DFT (r2SCAN) run on diamond cubic Si (Fd-3m, cubic), Ge(Si)-B(Si) complex, charge -1, C3v symmetry, local vibrational mode: the highest of 2, 2-fold degenerate finished: share of the mode's kinetic energy (on the defect's B) = 0.80, share of the mode's kinetic energy (on a Si 2.08 Å from the defect's B, the highest in share of 3 such) = 0.06, share of the mode's kinetic energy (on a Si 2.08 Å from the defect's B, the 2nd highest in share of 3 such) = 0.06, share of the mode's kinetic energy (on a Si 2.08 Å from the defect's B, the 3rd highest in share of 3 such) = 0.06